Computed values

When NaBiO₂ (sodium bismuth oxide) [C2/c, #15] is calculated with HSE06 hybrid DFT, the computed minimum direct energy gap is 2.00 eV and the computed fundamental gap including spin–orbit effects is 2.04 eV.